DFT results

| formula | case | theory | remark | result |
|---|---|---|---|---|
| reaction [Pt(OH)4(H2O)2] + CH3N5 ⇌ [Pt(CH3N5)(OH)4(H2O)] + H2O in aqueous solution | ligand, in any protonation state: 5-aminotetrazolate | PBE0-D3(BJ)/SMD//B3LYP-D4 with 12 explicit outer waters | not checked against measurements, and ωB97M-V/SMD's mean absolute error on binding constants is 2.5 log units | log K value for the reaction at 25 °C 6.9 |
| reaction [Pt(NH3)(OH)4(H2O)] + NH3 ⇌ [Pt(NH3)2(OH)4] + H2O in aqueous solution | - | ωB97M-V/SMD//B3LYP-D4 with 12 explicit outer waters | not checked against measurements, and ωB97M-V/SMD's mean absolute error on binding constants is 2.5 log units | log K value for the reaction at 25 °C 10.2; standard Gibbs free energy of reaction at 25 °C -58.2 kJ/mol |
| the aqueous equilibrium [Ge(H3SiO4)(OH)4]⁻ + H4SiO4 ⇌ [Ge(H3SiO4)2(OH)3(H2O)]⁻ | ligand, in any protonation state: silicate | ωB97M-V/SMD//B3LYP-D4 with 12 explicit outer waters | not checked against measurements, and ωB97M-V/SMD's mean absolute error on binding constants is 2.5 log units | log K value for the reaction at 25 °C 0.7; standard Gibbs free energy of reaction at 25 °C -4.0 kJ/mol |